Within r²SCAN, Ti-doped Σ3 (112)[11̄0] symmetric tilt grain boundary of fcc Cu (solute at its minimum-energy site, area per solute 0.63 nm²) is found to have a minimum Ti-Cu distance from the solute of 2.51 angstrom, a Bader charge of the titanium solute of 1.42 e, a Hirshfeld magnetic moment on the Ti solute atom of 0.00 Bohr magnetons and a Voronoi volume VV of solute Ti of 13.2 Å3.